Calculated properties

Within GFN1-xTB (tight binding), tetragonal InGa₂N₃ (I4̄m2, #119) (+1% biaxial strain in the (001) plane) is found to have an energy relative to the unstrained cell of 1.086 meV/atom and a mean in-plane stress, positive in tension of 1.203 GPa.
Within DFT-PBE, orthorhombic FeCoNi₂ (Pmm2, #25) is found to have a density of states within about 0.2 eV of the Fermi level of 1.024 states/eV per atom, a mean Fermi velocity of 2.639 10⁵ m/s, a spin polarisation near the Fermi level of -70.29 % and a largest spin moment on one atom of 2.779 μB.
hexagonal Mn₃Ni₃AsP₂ (P6̄, #174) (-2.4% biaxial strain in the (0001) plane) was studied in DFT-PBEsol, where its magnetic moment equals 0.75 μB per atom.
orthorhombic Lu₂ScNb (Pmm2, #25) was studied in DFT (LDA), where its theoretical band gap equals 0.00 eV.
Within DFT-PBEsol, perovskite KZnF₃ (+2% uniaxial strain along [001], other dimensions held) is found to have an energy relative to the unstrained cell of 1.598 meV/atom and a uniaxial stress, positive in tension of 2.485 GPa.
Within DFT-PBEsol, TlScS2 (P63/mmc) (-1% biaxial strain in the (0001) plane) is found to have a static dielectric constant of 27.9.
Within DFT-r2SCAN, orthorhombic CaIn₂Se₄ (Aem2, #39) (remark: doubtful: it includes the strain energy of another functional's geometry) is found to have a formation energy of -1.07 eV per atom.
cubic Ga₃AlN₄ (P4̄3m, #215) (+1% uniaxial strain along [111]) was studied in DFT-PBEsol, where its static dielectric constant equals 10.0.
rhombohedral In₃Te₄ (R3̄m, #166) was studied in PBE+D3(BJ), where its density of states within about 0.2 eV of the Fermi level equals 0.233 states/eV per atom.
monoclinic PtAgCu₄ (Pm, #6) (on the lattice of NiAgCu4) was studied in DFT-PBE, where its density of states within about 0.2 eV of the Fermi level equals 0.305 states/eV per atom.
Within DFT-r2SCAN, rhombohedral Ba₃PtVO₆ (R3̄c, #167) is found to have a magnetic moment of 0.00 μB per atom.
monoclinic RuCoSi₂ (P2₁, #4) (-4.5% biaxial strain in the (001) plane) was studied in DFT-PBEsol, where its volume equals 11.4 Å³ per atom.
Mo2ReS6 (P3m1) (at 2 GPa) was studied in DFT-PBE (remark: doubtful), where its magnetic moment equals 0.00 μB per atom.
Within DFT-PBE, trigonal YbReMnSb₂ (P3m1, #156) (-1.5% uniaxial strain along [0001]) (remark: 4f moments left out) is found to have a magnetic moment of 0.50 μB per atom.
rhombohedral SnSi₄ (R3m, #160) (on the lattice of GeSi4) was studied in DFT-PBEsol (remark: without LO-TO splitting), where its highest zone-center phonon equals 525 cm⁻¹.
Within DFT-PBEsol, a sheet of VSe2 (+0.5% uniaxial strain along a shortest lattice vector) (remark: not the ground state; doubtful) is found to have a density of states within about 0.2 eV of the Fermi level of 0.719 states/eV per atom, a spin polarisation near the Fermi level of -11.26 % and a largest spin moment on one atom of 0.276 μB.
FeOF (Pmn21) (-2.4% biaxial strain in the (001) plane) was studied in DFT-r2SCAN (remark: doubtful), where its energy relative to the unstrained cell equals 7.829 meV/atom.
TiNbO4 (I-4m2) (at 5 GPa) was studied in DFT-PBEsol, where its change in volume equals -4.454 %.
Within MACE-MPA-0 (machine-learned potential), rhombohedral B₆Sb (R3̄m, #166) is found to have a volume of 10.6 Å³ per atom.
Within DFT-PBEsol, a freestanding sheet of CrAsSe₄ (-3% biaxial strain in its plane) is found to have a mean distance to the nearest neighbour of 2.446 Å, a height between the outermost atoms of 3.042 Å, a shortest distance from Cr to its first shell of neighbours of 2.424 Å and a longest distance from Cr to its first shell of neighbours of 2.440 Å.
Within PET-MAD-S 1.6 (machine-learned potential), a freestanding sheet of PtSe₂ (-1.5% biaxial strain in its plane) (remark: without LO-TO splitting) is found to have a highest zone-center phonon of 223 cm⁻¹.
Within DFT-r2SCAN, orthorhombic Ca₃GeS (Imma, #74) (-1.5% uniaxial strain along [010]) is found to have a volume of 28.2 Å³ per atom.
Within DFT-PBEsol, SnSiO4 (Cmmm) (+1.5% biaxial strain in the (010) plane, other dimensions held) is found to have a mean distance to the nearest neighbour of 1.865 Å, a shortest distance from Sn to its first shell of neighbours of 2.050 Å and a longest distance from Sn to its first shell of neighbours of 2.081 Å.
Within DFT (LDA), orthorhombic CaGe (Cmcm, #63) (remark: without LO-TO splitting) is found to have a highest zone-center phonon of 230 cm⁻¹.